Simulation summary

Formula & Symmetry & System & Method & Remark & Result \\
\hline
TaSbO$_5$ & I4mm & at 7.5 GPa & DFT-r2SCAN & doubtful & hole mass (harmonic mean over directions) 1.432 m_e \\
strontium hafnium tin oxide Sr$_3$Hf$_2$SnO$_9$ & P4/mmm & +5.4% shear strain between [110] and [001] & DFT-r2SCAN & - & hole mass (harmonic mean over directions) 1.361 m_e \\
sodium lanthanum zirconium oxide NaLaZr$_2$O$_6$ & Amm2 & - & r2SCAN+D3(BJ)-ATM & - & hole mass (harmonic mean over directions) 1.467 m_e \\
GeO2 & P63/mmc & - & DFT-PBE & doubtful & hole mass (harmonic mean over directions) 2.115 m_e \\
scandium indium gallium oxide ScInGa$_2$O$_6$ & R3 & - & DFT-PBE & doubtful & hole mass (harmonic mean over directions) 1.954 m_e \\
hafnium zirconium titanium oxide HfZr$_2$TiO$_8$ & Pmm2 & - & DFT (LDA) & - & hole mass (harmonic mean over directions) 1.532 m_e \\
sodium potassium fluoride Na$_3$K$_2$F$_5$ & R-3m & - & revPBE+D3(BJ) & - & hole mass (harmonic mean over directions) 3.284 m_e \\
Sn2AsBr & Pmn21 & +2% biaxial strain in the (010) plane & DFT (LDA) & - & hole mass (harmonic mean over directions) 0.372 m_e \\
hafnium tin oxide HfSn$_3$O$_8$ & I-42m & at 5 GPa & DFT-r2SCAN & - & hole mass (harmonic mean over directions) 1.542 m_e \\
KSn$_4$P$_3$O$_{12}$ & R3c & -2.4% biaxial strain in the (0001) plane & DFT-PBE & - & hole mass (harmonic mean over directions) 2.204 m_e; energy relative to the unstrained cell 2.699 meV/atom; mean in-plane stress, positive in tension -0.692 GPa \\
Li$_2$SnBr$_4$Cl$_2$ & I4/mmm & - & DFT-PBEsol & doubtful & hole mass (harmonic mean over directions) 1.129 m_e \\
B$_6$N$_5$P & R32 & at 1 GPa & optB88-vdW & - & hole mass (harmonic mean over directions) 0.470 m_e \\